DFT results

Within r2SCAN+DMFT at 600 K with a fixed double counting, paramagnetic, TiCoPd2 (P4/mmm) (double counting: fixed, bands: r2scan, kelvin: 600) is found to have a PM-state E_gap (DMFT) of 0.0 eV and a largest dynamically screened local magnetic moment along a single axis in the paramagnetic phase (DMFT) of 0.47 μB.
Within r2SCAN+DMFT at 600 K with a fixed double counting, paramagnetic, Co1 N2 Ti2 (P4/nmm) (double counting: fixed, bands: r2scan, kelvin: 600) is found to have a PM-state E_gap (DMFT) of 0.0 eV, a largest dynamically screened local magnetic moment along a single axis in the paramagnetic phase (DMFT) of 1.08 μB and a largest DMFT instantaneous local moment m_inst along the spin quantisation axis of 1.66 μB.
Within PBEsol+DMFT at 600 K with a fixed double counting, paramagnetic, FeB-type TiSi (Pnma) is found to have a PM-state E_gap (DMFT) of 0.0 eV, a mass enhancement m*/m from DFT+DMFT of 1.20, a Sommerfeld constant per formula unit calculated within DMFT of 1.4 mJ/(mol K²), a largest DMFT instantaneous local moment m_inst along the spin quantisation axis of 1.64 μB and a largest dynamically screened local magnetic moment along a single axis in the paramagnetic phase (DMFT) of 0.10 μB. Experiment gives TiSi (Pnma) a band gap of 0 eV (metallic, no gap).
Within PBEsol+DMFT at 600 K with a fixed double counting, paramagnetic, Ga2 Ni1 Rh4 V1 (P4/mmm) (double counting: fixed, kelvin: 600) is found to have a PM-state E_gap (DMFT) of 0.0 eV, a mass enhancement m*/m from DFT+DMFT of 1.40, a Sommerfeld constant per formula unit calculated within DMFT of 14.6 mJ/(mol K²), a largest dynamically screened local magnetic moment along a single axis in the paramagnetic phase (DMFT) of 0.30 μB and a largest DMFT instantaneous local moment m_inst along the spin quantisation axis of 1.77 μB.
Within r2SCAN+DMFT at 600 K with a fixed double counting, paramagnetic, Ca1 Li2 Sb2 Te3 Ti3 (R3m) (double counting: fixed, bands: r2scan, kelvin: 600) is found to have a PM-state E_gap (DMFT) of 0.0 eV, a largest dynamically screened local magnetic moment along a single axis in the paramagnetic phase (DMFT) of 0.98 μB and a largest DMFT instantaneous local moment m_inst along the spin quantisation axis of 1.78 μB.
Within r2SCAN+DMFT at 600 K with a fixed double counting, paramagnetic, Fe1 Mo3 (Pm-3n) (double counting: fixed, bands: r2scan, kelvin: 600) is found to have a PM-state E_gap (DMFT) of 0.0 eV, a largest dynamically screened local magnetic moment along a single axis in the paramagnetic phase (DMFT) of 1.07 μB and a largest DMFT instantaneous local moment m_inst along the spin quantisation axis of 2.07 μB.
LiCrO3 (R3c) (double counting: following, bands: pbesol, kelvin: 600) was studied in PBEsol+DMFT at 600 K, paramagnetic, where its PM-state E_gap (DMFT) equals 0.0 eV, its mass enhancement m*/m from DFT+DMFT equals 1.68, its Sommerfeld constant per formula unit calculated within DMFT equals 23.7 mJ/(mol K²), its largest dynamically screened local magnetic moment along a single axis in the paramagnetic phase (DMFT) equals 0.71 μB and its largest DMFT instantaneous local moment m_inst along the spin quantisation axis equals 1.83 μB.
Within r2SCAN+DMFT at 600 K with a fixed double counting, paramagnetic, ScVRh2 (Fm-3m) (double counting: fixed, bands: r2scan, kelvin: 600) is found to have a PM-state E_gap (DMFT) of 0.0 eV, a largest dynamically screened local magnetic moment along a single axis in the paramagnetic phase (DMFT) of 1.45 μB and a largest DMFT instantaneous local moment m_inst along the spin quantisation axis of 2.28 μB.